## cleavage of adsorbed NO into coadsorbed N and O on an Mo(110) surface with a preexisting O coverage of 10.7 nm⁻², in-plane cell area 1.12 nm²
optB88-vdW//rev-vdW-DF2 results
remark: the same calculation in rev-vdW-DF2 missed its lab check on clean surfaces' barriers; the layer has a lower arrangement that the search missed; the barrier may be too high, as the path starts above the reactants' lowest state; the layer rearranges into a higher form than its reference, and a lower one may exist; no saddle was found on the path; the clean surface's value is doubtful
energy of the proposed path's top less that on the clean surface, both relative to the gas: 1.13 eV